First-principles data

* orthorhombic ytterbium nickel germanide YbNiGe₂ (Immm, no. 71): DFT-r2SCAN plasma frequency 2.69 eV, rms Fermi velocity 2.91 ×10⁵ m/s, resistivity times mean free path 21.5 ×10⁻¹⁶ Ω m², lowest plasma frequency 1.73 eV, highest plasma frequency 3.71 eV, resistivity times mean free path along best axis 11.8 ×10⁻¹⁶ Ω m²
* tetragonal Nb-Ni-Au compound Nb₂Ni₂Au (P4/mbm, no. 127): DFT-r2SCAN plasma frequency 3.30 eV, rms Fermi velocity 2.96 ×10⁵ m/s, resistivity times mean free path 14.2 ×10⁻¹⁶ Ω m², lowest plasma frequency 2.65 eV, highest plasma frequency 4.33 eV, resistivity times mean free path along best axis 8.34 ×10⁻¹⁶ Ω m²